compound & space group & case & method & remark & result \\
\hline
tetragonal Al1 Ga1 Zr4 & P4/mcc & neutral gallium vacancy, 24-site supercell & r2SCAN+SOC & - & DOS within ~0.4 eV of E$_F$ 1.019 states/eV per atom \\
monoclinic S4 Sn1 V1 & P2$_1$/c & - & HSE06 hybrid DFT & - & DOS within ~0.4 eV of E$_F$ 0.227 states/eV per atom; spin polarization near the Fermi level 22.46 %; largest on-site spin moment 1.750 Bohr magnetons \\
cubic Ag1 Cu4 Sn1 & F-43m & germanium substitutional on tin, 1 of 4 replaced & r2SCAN meta-GGA & - & DOS within ~0.4 eV of E$_F$ 0.363 states/eV per atom \\
monoclinic Au1 Ca3 Ga6 Mg3 Pd5 & C2/m & near configuration & HSE06 hybrid DFT & - & DOS within ~0.4 eV of E$_F$ 0.337 states/eV per atom \\
Ba2Mg3AlGe4 & P-4m2 & neutral Ba interstitial, 30-atom cell & optB88-vdW & - & DOS within ~0.4 eV of E$_F$ 0.224 states/eV per atom \\
tetragonal Au3 Bi1 Pd12 & P4/mmm & - & r2SCAN meta-GGA & - & DOS within ~0.4 eV of E$_F$ 1.035 states/eV per atom \\
YHf3N4 & P63/mmc & neutral Hf vacancy (site 1 of 2), 48-atom cell & r2SCAN-L & - & DOS within ~0.4 eV of E$_F$ 0.249 states/eV per atom \\
tetragonal Co1 Ni2 Pt1 & P4mm & aluminum substitutional on platinum, 1 of 8 replaced & DFT (PBEsol) & - & DOS within ~0.4 eV of E$_F$ 1.283 states/eV per atom; spin polarization near the Fermi level -54.58 %; M$_{tot}$ per cell 25.19 Bohr magnetons; largest on-site spin moment 1.774 Bohr magnetons \\
rhombohedral Hf3 N8 Ti1 Zr3 & R-3m & - & HSEsol & doubtful & DOS within ~0.4 eV of E$_F$ 0.158 states/eV per atom \\
tetragonal Ca1 Ir1 Ru1 Si2 & I-4m2 & - & DFT-LDA & - & DOS within ~0.4 eV of E$_F$ 0.417 states/eV per atom \\
monoclinic Ag3 Li1 O6 Ru2 & C2/m & - & DFT-LDA & doubtful: the run may have ended in a false, metastable or unconverged electronic or spin state & DOS within ~0.4 eV of E$_F$ 0.731 states/eV per atom; spin polarization near the Fermi level -2.79 %; largest on-site spin moment 0.347 Bohr magnetons \\
orthorhombic Ge6 Y5 & Cmmm & tin substitutional on germanium (9-fold site), 1 of 18 replaced & DFT (PBEsol) & - & DOS within ~0.4 eV of E$_F$ 0.444 states/eV per atom \\
tetragonal Mg1 Ru2 Sc3 & P4/mmm & nickel substitutional on ruthenium, 1 of 8 replaced & r2SCAN+rVV10 & - & DOS within ~0.4 eV of E$_F$ 0.516 states/eV per atom \\
tetragonal O1 Sc2 Sn2 Ti2 & I4/mmm & - & BEEF-vdW & - & DOS within ~0.4 eV of E$_F$ 0.877 states/eV per atom \\
Sr5MgZn2 & Fmmm & La substituting for Sr (9-fold site), 1 in 20 & HSE06 hybrid DFT & - & DOS within ~0.4 eV of E$_F$ 0.942 states/eV per atom \\
tetragonal Al1 Cu1 Rh14 & P4/mmm & neutral aluminum-on-rhodium antisite defect (site 4 of 5), 32-site supercell & r2SCAN+SOC & - & DOS within ~0.4 eV of E$_F$ 1.162 states/eV per atom \\